First-principles data

PBEsol gives the (113) surface of Nb3NiSi3 (space group C2/m) (no spin) a work function of 4.70 eV.
r2SCAN gives the (001) surface of SrNi$_5$P$_2$ (strontium nickel phosphide) (space group Immm, orthorhombic) a work function of 2.49 eV.
r2SCAN predicts that the (110) surface of Sc2CoIr5B2 (space group P4/mbm) (no spin) has a work function of 4.50 eV.
r2SCAN predicts that the (010) surface of HfTi$_5$N$_5$ (hafnium titanium nitride) (space group C2/m, monoclinic) has a work function of 2.69 eV.
r2SCAN predicts that the (112) surface of TaRuPd$_2$ intermetallic (space group I4/mmm, tetragonal) has a work function of 4.86 eV.
r2SCAN predicts that the (31$\bar{1}$) surface of Fe$_2$Co$_5$ intermetallic (space group C2/m, monoclinic) has a work function of 4.86 eV.
r2SCAN+rVV10 gives the (100) surface of half-Heusler YNiSb (without spin polarization) a work function of 3.40 eV.
r2SCAN predicts that the (110) surface of NbPd$_2$ intermetallic (space group Immm, orthorhombic) has a work function of 4.68 eV.
r2SCAN gives the (111) surface of Ho$_5$Tl$_2$Ga intermetallic (space group I4/mcm, tetragonal) a work function of 3.38 eV.
r2SCAN gives the (101) surface of Nb$_5$ZnSb$_2$ (niobium zinc antimonide) (space group I4/mcm, tetragonal) a work function of 3.90 eV.
r2SCAN+rVV10 gives the (110) surface of Gd$_3$SnO (gadolinium tin oxide) (space group Pm$\bar{3}$m, cubic) a work function of 3.19 eV.
r2SCAN+rVV10 gives the (112) surface of NaCdBi intermetallic (space group Pnma, orthorhombic) a work function of 3.88 eV.
r2SCAN predicts that the (001) surface of Y$_2$NbCo$_2$ intermetallic (space group Immm, orthorhombic) has a work function of 2.32 eV.
r2SCAN predicts that the (111) surface of HfIrCu intermetallic (space group Cmcm, orthorhombic) has a work function of 4.33 eV.
r2SCAN predicts that the (20$\bar{2}$1) surface of CoNiSb$_2$ (cobalt nickel antimonide) (space group P$\bar{3}$m1, trigonal) has a work function of 4.64 eV.
r2SCAN+rVV10 predicts that the (010) surface of Y2InSe (space group Cmcm) has a work function of 3.00 eV.